{"compound": "Rh3Ni7", "space_group": "C2/m, monoclinic", "system": "+2% biaxial strain in the (100) plane", "method": "DFT-PBEsol", "computed bandgap energy [eV]": 0.00}
{"compound": "C13H11Br2N2Sb", "space_group": "Cm, monoclinic", "system": "-1% biaxial strain in the (001) plane", "method": "hybrid DFT (HSE06)", "computed bandgap energy [eV]": 2.99}
{"compound": "CrV2CN2", "space_group": "Fmmm, orthorhombic", "system": "-0.5% biaxial strain in the (001) plane", "method": "hybrid DFT (HSE06)", "computed bandgap energy [eV]": 0.00}
{"compound": "BaAg2SiS3Se", "space_group": "P1, triclinic", "method": "r²SCAN0", "computed bandgap energy [eV]": 2.77}